Calculated properties

Crystal & Space group & Case & Functional & Remark & Result \\
\hline
IrAl & Pm3̄m, cubic & one P atom captured by the Ir monovacancy, P adjacent to 8 Al and 6 Ir & r²SCAN & the real crystal is probably full of vacancies, unlike this ideal one; rough, from a coarse k-mesh & Ω_rel 3.0 Å³ \\
Al (aluminium) & - & substitutional tungsten atom & RPBE & the same calculation in PBEsol missed its lab check & Ω_rel -5.4 Å³; slope of the defect formation energy versus biaxial strain in the (111) plane (tensile positive) 27 meV/%; strain derivative of the defect formation energy under uniaxial tension along [100] 7 meV/% \\
RhSi (rhodium monosilicide) & P2₁3, cubic & rhodium-on-silicon antisite defect & r²SCAN & - & defect relaxation volume (216-site supercell) 6.0 Å³; shortest defect–Rh distance 2.66 Å; Bader charge of the Rh defect atom -0.25 e \\
ZnTe (zinc telluride) & F4̄3m, cubic & Te vacancy at the (111) coherent twin boundary, rotation twin, q = 0 & r²SCAN & - & relaxation volume far from the fault -13.5 Å³ \\